Computed values

compound & system & theory & remark & energy change on reactive adsorption of the gas-phase molecule (negative if exothermic) [eV] \\
\hline
atomic F adsorbed on amorphous SiO2 with 4.1 Si-CH3 per nm² & coverage 0.69 per nm², reacted: on 1 Si, CH3 came loose from the slab, and in the surface 1 Si-C bond opened & RPBE-D3//r2SCAN+rVV10 & not checked against measurements; one small patch, and a learned potential made the glass; other products may be lower & -3.04 \\
XeF2 adsorbed on Si(100)-(2×1), with one OH and one H on each dimer, and every OH on the same side of the row & coverage 0.85 per nm², reacted: split into Xe (unbound) and 2 × F (on Si), 2 Xe-F bonds opened & HSE06-D3//r2SCAN+rVV10 & not checked against measurements; other products may be lower & -7.19 \\